Calculations on the reaction W(cyclo[CCHCHCHCHCH])(C6H6)* → W(C6H6)* + cyclo[CCHCHCHCHCH]* on Si-terminated tetragonal WSi2(112) with RPBE//rev-vdW-DF2 yield an activation energy (Ea) relative to the adsorbed reactant state of 0.05 eV.